Calculated properties

At the rev-vdW-DF2 level, Mo(CO) adsorbate on Mo3Si(110), Si-terminated shows a shortest molybdenum-molybdenum bond from adsorbate to surface of 2.38 Å, a closest Mo(ads)–Si(surf) contact of 2.61 Å, a Mo–C bond distance in the adsorbate of 2.03 Å and a C–O bond distance in the adsorbate of 1.16 Å.
According to rev-vdW-DF2, Mo(N(CH3)2) adsorbed on Mo(110) precovered with 10.7 O per nm² (1.12 nm² cell) (remark: the layer rearranges into a higher form than its reference, and a lower one may exist; the layer has a lower arrangement that the search missed) has a shortest molybdenum-molybdenum bond from adsorbate to surface of 2.46 Å, a closest N(ads)–Mo(surf) contact of 2.23 Å, a Mo–C bond distance in the adsorbate of 2.47 Å, a Mo–H bond distance in the adsorbate of 2.08 Å, a C–H bond distance in the adsorbate of 1.15 Å and a Mo–N bond distance in the adsorbate of 2.06 Å.
According to rev-vdW-DF2, MoCl4 bound to the (001) face of β-Mo2N terminated by both molybdenum and nitrogen has a shortest molybdenum-molybdenum bond from adsorbate to surface of 2.22 Å, a closest Cl(ads)–Mo(surf) contact of 2.51 Å and a Mo–Cl bond distance in the adsorbate of 2.48 Å.
According to rev-vdW-DF2, atomic Mo adsorbed on Si-terminated hexagonal MoSi2(10-11) has a shortest molybdenum-molybdenum bond from adsorbate to surface of 2.38 Å and a closest Mo(ads)–Si(surf) contact of 2.50 Å.